First-principles data

- hexagonal Sr2NiCuP2 (space group #187): r²SCAN density of electronic states g(E) within roughly 0.4 eV on either side of the Fermi level 0.401 states/eV per atom
- tetragonal Hf2CrIn (space group #123), neutral Cr vacancy (V_{Cr}), calculated in a cell of 32 atoms: PBEsol density of electronic states g(E) within roughly 0.4 eV on either side of the Fermi level 0.775 states/eV per atom
- tetragonal Mg8LaZn4 (space group #139), neutral antisite Zn on the La sublattice (Zn_{La}), calculated in a cell of 52 atoms: LDA density of electronic states g(E) within roughly 0.4 eV on either side of the Fermi level 0.371 states/eV per atom
- rhombohedral Ti2TaNbC3 (space group #160): WC density of electronic states g(E) within roughly 0.4 eV on either side of the Fermi level 0.564 states/eV per atom
- tetragonal Y2BiO2 (space group #139), Hf atom occupying an Y lattice site (Hf_{Y}), 25% Hf doping: PBEsol (remark: doubtful: the average over energy may be far from the value at the Fermi level itself, and can even change the other way) density of electronic states g(E) within roughly 0.4 eV on either side of the Fermi level 0.213 states/eV per atom
- Ti5Ru8Al3 (space group P2/m): r²SCAN density of electronic states g(E) within roughly 0.4 eV on either side of the Fermi level 0.413 states/eV per atom
- tetragonal VMo7 (space group #123), Ta atom occupying a vanadium lattice site (Ta_{V}), on 1 of 4 sublattice sites: PBEsol density of electronic states g(E) within roughly 0.4 eV on either side of the Fermi level 0.559 states/eV per atom
- tetragonal MgPd2Zn (space group #139), neutral N interstitial (N_{i}), calculated in a cell of 32 atoms: HSE06 density of electronic states g(E) within roughly 0.4 eV on either side of the Fermi level 0.196 states/eV per atom
- L12 VRh3, Fe atom occupying a vanadium lattice site (Fe_{V}), 12.5% Fe doping: WC density of electronic states g(E) within roughly 0.4 eV on either side of the Fermi level 0.799 states/eV per atom, near-E_F spin polarization 4.78 %, net magnetic moment of the simulation cell (spin only) 4.072 μ_B, maximum local spin moment 3.122 μ_B
- monoclinic La6AuGa (space group #12), Ge atom occupying a Ga lattice site (Ge_{Ga}), on 1 of 4 sublattice sites: HSE06 density of electronic states g(E) within roughly 0.4 eV on either side of the Fermi level 0.779 states/eV per atom
- cubic HfIrCu4 (space group #216), Nb atom occupying a Hf lattice site (Nb_{Hf}), on 1 of 4 sublattice sites: HSE06 density of electronic states g(E) within roughly 0.4 eV on either side of the Fermi level 0.446 states/eV per atom
- CrNiN2 (space group I-42d), neutral Cr vacancy, 32-atom cell: AM05 density of electronic states g(E) within roughly 0.4 eV on either side of the Fermi level 0.625 states/eV per atom, net magnetic moment of the simulation cell (spin only) 0.001 μ_B, maximum local spin moment 0.003 μ_B
- hexagonal BaSrPt8B2 (space group #191): r²SCAN+D3(BJ) density of electronic states g(E) within roughly 0.4 eV on either side of the Fermi level 0.480 states/eV per atom
- orthorhombic Ta3VCu2 (space group #38): BEEF-vdW density of electronic states g(E) within roughly 0.4 eV on either side of the Fermi level 0.862 states/eV per atom, ΔE_mix vs. Fmmm V2Cu and Fmmm Ta2Cu 25.83 meV per atom
- tetragonal ZrIr2 (space group #141), Ta atom occupying a Zr lattice site (Ta_{Zr}), on 1 of 8 sublattice sites: r²SCAN density of electronic states g(E) within roughly 0.4 eV on either side of the Fermi level 0.525 states/eV per atom
- Sn2SiGe (space group P63mc): SCAN density of electronic states g(E) within roughly 0.4 eV on either side of the Fermi level 0.037 states/eV per atom
- Ba2In2AsP (space group Pmn21): PBEsol+D3 density of electronic states g(E) within roughly 0.4 eV on either side of the Fermi level 0.237 states/eV per atom
- trigonal HfNiCuIn (space group #164): HSE06 density of electronic states g(E) within roughly 0.4 eV on either side of the Fermi level 0.394 states/eV per atom
- trigonal chromium(III) selenide (space group #163), Zn atom occupying a Cr lattice site (Zn_{Cr}) (site 2 of 3), on 1 of 16 sublattice sites: PBEsol density of electronic states g(E) within roughly 0.4 eV on either side of the Fermi level 0.369 states/eV per atom, net magnetic moment of the simulation cell (spin only) 44.02 μ_B, maximum local spin moment 2.941 μ_B
- PdCuIn4 (space group I422): WC density of electronic states g(E) within roughly 0.4 eV on either side of the Fermi level 0.399 states/eV per atom
- tetragonal NbPd2Al3 (space group #123): r²SCAN density of electronic states g(E) within roughly 0.4 eV on either side of the Fermi level 0.337 states/eV per atom
- GdTe3, sheet: PBEsol density of electronic states g(E) within roughly 0.4 eV on either side of the Fermi level 0.334 states/eV per atom, maximum local spin moment 6.970 μ_B
- tetragonal ScPd4CuGa2 (space group #123): BEEF-vdW density of electronic states g(E) within roughly 0.4 eV on either side of the Fermi level 0.503 states/eV per atom
- rhombohedral SrMg2Pt (space group #160), Fe atom occupying a Pt lattice site (Fe_{Pt}), on 1 of 8 sublattice sites: r²SCAN (remark: doubtful) density of electronic states g(E) within roughly 0.4 eV on either side of the Fermi level 0.557 states/eV per atom, net magnetic moment of the simulation cell (spin only) 2.807 μ_B
- tetragonal Sn3Ge2 (space group #119), neutral Sn vacancy (V_{Sn}) (site 1 of 3), calculated in a cell of 30 atoms: LDA density of electronic states g(E) within roughly 0.4 eV on either side of the Fermi level 0.239 states/eV per atom
- NbWS4 (space group P1): optB88-vdW density of electronic states g(E) within roughly 0.4 eV on either side of the Fermi level 0.473 states/eV per atom
- NbCo4Ag (space group F-43m), neutral Nb-on-Co antisite, 24-atom cell: r²SCAN+rVV10 density of electronic states g(E) within roughly 0.4 eV on either side of the Fermi level 0.891 states/eV per atom, near-E_F spin polarization -42.27 %, net magnetic moment of the simulation cell (spin only) 20.48 μ_B, maximum local spin moment 1.784 μ_B
- monoclinic Ta3Nb8 (space group #12), neutral Nb vacancy (V_{Nb}) (next to 4 Nb and 4 Ta), calculated in a cell of 33 atoms: r²SCAN density of electronic states g(E) within roughly 0.4 eV on either side of the Fermi level 1.293 states/eV per atom
- tetragonal Y3Ru2Ni (space group #123), neutral Y vacancy (V_{Y}) (14-fold site), calculated in a cell of 24 atoms: r²SCAN+rVV10 density of electronic states g(E) within roughly 0.4 eV on either side of the Fermi level 0.762 states/eV per atom
- MoReS3Te (space group Pm), neutral Li interstitial, 24-atom cell: r²SCAN+rVV10 density of electronic states g(E) within roughly 0.4 eV on either side of the Fermi level 0.386 states/eV per atom
- Ti2Sn3SSe9 (space group P1): optB88-vdW density of electronic states g(E) within roughly 0.4 eV on either side of the Fermi level 0.401 states/eV per atom
- cubic TaRu3B (space group #221), W atom occupying a Ta lattice site (W_{Ta}), on 1 of 8 sublattice sites: HSE12 density of electronic states g(E) within roughly 0.4 eV on either side of the Fermi level 0.183 states/eV per atom